Computed values

Calculations on LaZn3In (Cmme) with DFT (r2SCAN) yield a bare plasma frequency ω_pl of 4.68 eV, a r.m.s. Fermi speed of 6.65 ×10⁵ m/s, a product of electrical resistivity ρ and carrier mean free path λ of 15.9 ×10⁻¹⁶ Ω m², a min. plasma freq. of 4.53 eV, a highest plasma frequency ω_p in any direction of 4.81 eV and a resistivity scaling figure of merit ρλ for the best axis of 14.5 ×10⁻¹⁶ Ω m².